First-principles data

cubic Nb<sub>6</sub>MoSn (space group No. 200), neutral v<sub>Nb</sub>, 32 atoms/cell by r²SCAN → density of states within about 0.4 eV of the Fermi level 0.810 states/eV per atom
cubic VCo<sub>3</sub> (space group No. 221), Ni<sub>V</sub>, 1 out of 8 by GGA-PBEsol → density of states within about 0.4 eV of the Fermi level 1.211 states/eV per atom, spin polarisation near the Fermi level -8.73 %, net spin moment of the cell 5.386 μB, largest spin moment on one atom 0.758 μB
rhombohedral Ta<sub>3</sub>V<sub>3</sub>Rh<sub>2</sub> (space group No. 155) by r2SCAN+SOC (remark: doubtful: the average over energy may be far from the value at the Fermi level itself, and can even change the other way) → density of states within about 0.4 eV of the Fermi level 0.800 states/eV per atom
monoclinic Y<sub>3</sub>Fe<sub>7</sub>Co<sub>2</sub> (space group No. 12) by GGA-PBEsol → density of states within about 0.4 eV of the Fermi level 1.088 states/eV per atom, spin polarisation near the Fermi level -26.32 %, largest spin moment on one atom 1.978 μB
monoclinic In<sub>5</sub>N<sub>2</sub>PAs<sub>2</sub> (space group No. 8), Sb<sub>As</sub>, 1 out of 6 by HSE06 → density of states within about 0.4 eV of the Fermi level 0.026 states/eV per atom
monoclinic Ta<sub>2</sub>CrS<sub>5</sub>Se (space group No. 8) by r2SCAN+D3(BJ) → density of states within about 0.4 eV of the Fermi level 0.294 states/eV per atom, spin polarisation near the Fermi level -96.51 %, largest spin moment on one atom 2.259 μB
chromium gallium carbide MAX phase by GGA-PBEsol → density of states within about 0.4 eV of the Fermi level 0.898 states/eV per atom
Ta5Mo3 (space group I4mm), W substituting for Ta (site 1 of 4), 1 in 20 by r²SCAN → density of states within about 0.4 eV of the Fermi level 0.812 states/eV per atom
tetragonal BaPtZn<sub>3</sub> (space group No. 107), neutral v<sub>Zn</sub> (5-fold site), 25 atoms/cell by LDA → density of states within about 0.4 eV of the Fermi level 0.479 states/eV per atom
cubic Li<sub>3</sub>SrNb<sub>4</sub>O<sub>12</sub> (space group No. 204) by LDA → density of states within about 0.4 eV of the Fermi level 0.143 states/eV per atom
monoclinic LaPtSn<sub>2</sub> (space group No. 11) by MVS → density of states within about 0.4 eV of the Fermi level 0.351 states/eV per atom
hexagonal ZrRh<sub>6</sub>Ge<sub>4</sub> (space group No. 187), neutral Zr<sub>Ge</sub> (9-fold site), 33 atoms/cell by r²SCAN → density of states within about 0.4 eV of the Fermi level 0.451 states/eV per atom
tetragonal Hf<sub>4</sub>CuZn (space group No. 124), neutral Hf<sub>Cu</sub>, 24 atoms/cell by HSE06 → density of states within about 0.4 eV of the Fermi level 0.720 states/eV per atom
Mn2Ni9Sb (space group P4/mmm), neutral Sb-on-Mn antisite, 48-atom cell by GAM → density of states within about 0.4 eV of the Fermi level 0.823 states/eV per atom, spin polarisation near the Fermi level -25.79 %, net spin moment of the cell 37.55 μB, largest spin moment on one atom 3.595 μB
Ba4Ni (space group Fdd2), neutral Ba vacancy (13-fold site), 30-atom cell by GGA-PBEsol → density of states within about 0.4 eV of the Fermi level 1.007 states/eV per atom
B2 CoFe (space group Pm-3m), Si substituting for Fe, 1 in 16 by r²SCAN → density of states within about 0.4 eV of the Fermi level 0.405 states/eV per atom, spin polarisation near the Fermi level -35.73 %, net spin moment of the cell 73.47 μB, largest spin moment on one atom 3.110 μB